Calculated properties

When Ag2CuIn (Pmm2, orthorhombic) is calculated with MACE-MPA-0 (machine-learned potential) (remark: doubtful: it relaxed to a cell whose proportions differ from the given one's by over 8%), the volume per atom is 17.6 A^3/atom. When In4GeO8 (C2/m, monoclinic) is calculated with PBEsol (remark: doubtful), the hole effective mass (harmonic mean over directions) is 4.960 mₑ. We ran PBEsol on Cd3ZnSe4 (P-4m2, tetragonal) and found that its elastic constant C13 is 48.40 GPa, its elastic constant C33 is 70.83 GPa, its elastic constant C44 is 24.95 GPa, its isotropic Poisson ratio (VRH) is 0.354, its polycrystalline longitudinal sound velocity is 3.760 km/s and its polycrystalline transverse sound velocity is 1.786 km/s. When Au2GeTe3 (Imm2) is calculated with PBEsol (remark: without LO-TO splitting), the highest optical phonon frequency at Γ is 204 1/cm. We ran mBEEF on SrPbMg2O2S2 (P3m1, trigonal) (remark: doubtful: it includes the strain energy of another functional's geometry) and found that its ΔEf is -1.96 eV/atom. We ran PET-OMat-S (machine-learned potential) on MgCd4Te2S3 (Cm, monoclinic) and found that its VRH shear modulus G is 15.86 GPa, its Young's modulus (Voigt–Reuss–Hill average) is 42.46 GPa, its ω_max(Γ) of the simulation cell is 326.0 1/cm, its MgCd4Te5–MgCd4S5 mixing energy (Imm2 endmembers as reference) is 32.61 meV per atom, its isotropic Poisson ratio (VRH) is 0.339 and its polycrystalline longitudinal sound velocity is 3.731 km/s. When Al3InSe4 (Pm-3m) (+0.8% uniaxial strain along [110]) is calculated with TM, the volume per atom is 20.9 A^3/atom. We ran LDA on BeAl2Te3Se (P1, triclinic) (+3% axial strain in the [100] direction) and found that its computed energy gap is 1.47 eV. When Mg2V3O8 (P6_3mc, hexagonal) is calculated with HISS, the net spin moment is 0.23 μB per atom. We ran r2SCAN on AgCd2GaSe4 (I-42m, tetragonal) and found that its volume per atom is 26.8 A^3/atom. We ran rev-vdW-DF2 on KTaO3 (potassium tantalate) (Pm-3m, cubic) (+1.2% [001]/[110] shear strain) and found that its lowest zone-centre optic mode frequency (negative when imaginary) is 76.57 1/cm. When HfSnS2Se2 (Imm2) is calculated with PBEsol, the lowest zone-centre optic mode frequency (negative when imaginary) is 29.94 1/cm. When Ba2SrWO6 (C2/m, monoclinic) is calculated with r2SCAN+D3(BJ)-ATM (remark: doubtful: it includes the strain energy of another functional's geometry), the Ba3WO6–Sr3WO6 mixing energy (C2/m endmembers as reference) is -67.66 meV per atom. When NbRuRhGa (F-43m) is calculated with HISS (remark: without LO-TO splitting), the highest optical phonon frequency at Γ is 198 1/cm. We ran PBEsol on Ag4Cu3AuSb4 (I-42m, tetragonal) and found that its near-Fermi-level density of states (DOS, window half-width ≈ 0.4 eV) is 0.304 states/eV per atom, its VRH shear modulus G is 18.76 GPa, its Young's modulus (Voigt–Reuss–Hill average) is 52.83 GPa, its ω_max(Γ) of the simulation cell is 176.2 1/cm, its AgCuSb–AgAuSb mixing energy (P4/nmm endmembers as reference) is 4.699 meV per atom and its isotropic Poisson ratio (VRH) is 0.408. We ran LMBJ on Al4AsSb3 (P3m1, trigonal) and found that its effective mass of electrons is 0.17 mₑ. We ran LAK on CaLa2SiO6 (R-3, rhombohedral) and found that its computed direct band gap is 4.941 eV. We ran r2SCAN+D3(BJ) on Pb4SiGe3 (P3m1, trigonal) and found that its ΔEf is 0.31 eV/atom. We ran AM05 on Bi2S3 (bismuth sulfide) (R-3c, rhombohedral) (+1.6% axial strain in the [0001] direction) (remark: without LO-TO splitting) and found that its highest optical phonon frequency at Γ is 282 1/cm. We ran HSE06 on wurtzite GaAs (P63mc) and found that its computed energy gap is 1.35 eV. In experiments on GaAs (sphalerite, F-43m), the band gap is 1.43 eV (at Γ). When CsLi2BiBr6 (R-3, rhombohedral) (+1% (10-10) biaxial strain) is calculated with r2SCAN, the volume per atom is 37.9 A^3/atom. When MoRh6Ga (P4/mmm) is calculated with SevenNet-l3i5 (machine-learned potential), the VRH shear modulus G is 83.96 GPa, the Young's modulus (Voigt–Reuss–Hill average) is 226.4 GPa, the elastic constant C11 is 376.3 GPa, the elastic constant C12 is 152.9 GPa, the elastic constant C13 is 212.1 GPa and the elastic constant C33 is 328.8 GPa. We ran r2SCAN on KBiS2 (potassium bismuth sulfide) (P-3m1, trigonal) and found that its lowest zone-centre optic mode frequency (negative when imaginary) is 53.68 1/cm, its relative permittivity εr (electronic contribution, averaged over directions) is 6.915, its isotropically averaged refractive index n(λ → ∞) is 2.630 and its ne − no is -0.764. We ran r2SCAN+D3(BJ)-ATM on Mg5S4Te (I-4m2, tetragonal) (+2% (001) biaxial strain) and found that its lowest zone-centre optic mode frequency (negative when imaginary) is 56.51 1/cm, its relative permittivity εr (electronic contribution, averaged over directions) is 4.107, its isotropically averaged refractive index n(λ → ∞) is 2.027 and its ne − no is -0.006.